First-principles data

## tetragonal Zr5Hf4Mg in P4/mmm, no. 123, neutral V_{Hf} (site 2 of 2), pure-element reservoirs, 40-atom supercell
MACE-MPA-0 (machine-learned potential) results
ΔE_f: 2.18 eV

## InGa5P4As2 in Pm, neutral Ga vacancy (site 1 of 5), 24-atom cell, from the pure elements
vdW-DF-C09 results
remark: doubtful: it includes the strain energy of another functional's geometry
ΔE_f: 3.46 eV